Crystal, Symmetry, Case, Method, Remark, Result, expt.
Ta8PdPt, P-1, -, rev-vdW-DF2, doubtful: it includes the strain energy of another functional's geometry, E_form -0.20 eV/atom, -
Cu2Sb-type manganese aluminum germanide, "P4/nmm, no. 129", "As-for-Al substitution (As_Al), sublattice concentration 1/8", DFT-PBEsol, -, energy of substitution 0.71 eV, -
In2IrSr, -, "(001) film, about 8 Å thick, with aluminum in place of the outermost indium", DFT (LDA), -, DOS near E_F (about ±0.2 eV) 0.492 states/eV per atom, -
HgMgSe4Zn2, "I-4, no. 82", -, DFT-r2SCAN, -, bulk modulus K 57 GPa, -
AuCl6Cs2Cu, "I4/mmm, no. 139", "Se-for-Cl substitution (Se_Cl) (next to 1 Au), sublattice concentration 1/18", DFT-HSE06, -, calculated largest spacing between adjacent energy levels near the Fermi level 1.978 eV; net μ_spin per cell 1 μ_B; maximum spin magnetic moment on a single atom 0.576 μ_B, -
MoSi4TiW2, "Pmm2, no. 25", "neutral vacancy on the Si sublattice (V_Si) (next to 4 Mo, 6 Si and 2 W), 32-atom simulation cell, with respect to the elemental phases", DFT-PBEsol, -, E_f 2.88 eV, -
Ge3Si7, "I-4m2, no. 119", "Ga-for-Ge substitution (Ga_Ge) (next to 4 Ge), sublattice concentration 1/9", DFT-r2SCAN, -, lattice constant a 3.882 Å; lattice parameter c 27.74 Å; average of the 4 shortest interatomic distances from the doping site 2.421 Å; volume change per atom 0.065 %, -
Co2HfSi2, I4/mmm, -, DFT (LDA), -, DOS near E_F (about ±0.4 eV) 0.568 states/eV per atom, -
Hf3RhS6(11-20) slab, "R-3, no. 148", 9.1-Å-thick slab, HSE03, -, work function Φ 4.97 eV, -
Cd4Hg3S6Se, "P1, no. 1", "Te-for-S substitution (Te_S) (site 6 of 6), sublattice concentration 1/12", DFT-PBEsol, -, energy of substitution 0.51 eV, -
BaO6PbZr2, "Cm, no. 8", "H-for-O substitution (H_O) (site 4 of 4), sublattice concentration 1/18", DFT-HSE06, -, calculated largest spacing between adjacent energy levels near the Fermi level 3.472 eV; calculated electronic gap between occupied and empty levels 0.000 eV, -
MgO3V(110) slab, "Cmcm, no. 63", 4.7-Å-thick slab, N12-SX, -, net magnetization 0.20 μ_B/atom, -
Al2CuGa3O8, "Imm2, no. 44", "F-for-O substitution (F_O) (next to 2 Al and 2 Ga), sublattice concentration 1/16", DFT-PBEsol, -, energy of substitution 1.15 eV, -
AtCoO6Ra, "P312, no. 149", -, HSE12, -, effective mass of electrons 0.77 m₀, -
tetragonal WO3, P4/ncc, -, M08-HX, -, calculated largest spacing between adjacent energy levels near the Fermi level 5.224 eV; calculated electronic gap between occupied and empty levels 5.224 eV, WO3 (P21/c): band gap = 2.7 eV
AsIrZr, "P-6m2, no. 187", -, DFT-PBEsol, without LO-TO splitting, ω_max(Γ) 237 cm-1, -